First-principles data

With HSE06, we obtain for a random substitutional alloy of NbV₀.₅P₀.₅O₅ (space group Pnma, orthorhombic) a calculated E_gap of 3.64 eV.
With HSE06, we obtain for substitutional W on the Nb site in BiNbO₄ (bismuth niobate) (space group P1̄, triclinic) (site multiplicity 2, Wyckoff letter i, coordinates 0.28, 0.66, 0.68) a (0/+) charge transition level above the VBM of 3.12 eV and a (0/+) charge transition level below the CBM of 0.72 eV.
Calculations on the (110) facet of Li₂O₂ (lithium peroxide) (space group C2/m, monoclinic) (top layer Li, then O) with r²SCAN yield a half the trace of the surface stress tensor (tensile positive) of 0.6 N/m.
Calculations on a mullite-type LaMn₂O₅(110) slab (top layer Mn, then 2 O, La and 3 O, from the bulk band edges) with r2SCAN+U yield an IP of 5.12 eV.
With r²SCAN, we obtain for a Ti₂Pt₂GaSb(001) slab (space group I4̄2d, tetragonal) (top layer Ti₂GaSb, then 2 Pt, from the bulk band edges) an IP of 4.45 eV.
With r²SCAN, we obtain for an A-gadolinium(III) oxide(011̄1) slab (top layer O, then Gd) a calculated energy gap at the surface of 4.13 eV.
With r2SCAN with HSE06 band edges, we obtain for O vacancy in perovskite YGaO3 (space group Pnma) (site 8d at 0.2 0.55 0.7) (remark: further charges may be stable) a (+/2+) charge transition level above the VBM of 3.43 eV, a (+/2+) charge transition level below the CBM of 2.38 eV, a (0/+) charge transition level above the VBM of 3.63 eV, a (0/+) charge transition level below the CBM of 2.19 eV, a (2−/0) charge transition level above the VBM of 5.36 eV and a (2−/0) charge transition level below the CBM of 0.46 eV.
With r²SCAN, we obtain for a MnAlSi(101) slab (space group I4mm, tetragonal) (top layer Si, then Mn and, on the other side, top layer Al, then Mn) a mean specific surface energy of 2.76 J m-2 and an average of the principal surface stresses (mean of both faces, tension positive) of 1.7 N/m.
Calculations on a ScZr₅N₄(201̄) slab (space group C2/m, monoclinic) (top layer a half layer of Zr, then Zr and 2 N) with r²SCAN yield a surface energy of 2.38 J m-2.
With r2SCAN with HSE06 band edges, we obtain for N vacancy in InAl7N8 (space group Cm) (site 4b at 0.03 0.27 0.19) (remark: further charges may be stable) a 300 K emission peak width (FWHM) for capture of a VBM hole by the 0 charge state of 0.54 eV.
Calculations on Ca₃HfZr₂N₆ (space group C2/m, monoclinic) with r2SCAN with HSE06 band edges yield a p-type pinning level above the valence band edge of 0.54 eV and an n-type Fermi-level limit below the conduction band edge of -1.11 eV.
With r2SCAN+rVV10, we obtain for a SrAgBiSe₃(001) slab (space group P2₁/m, monoclinic) (top layer Se, then BiSe, from the bulk band edges) an IP of 5.50 eV.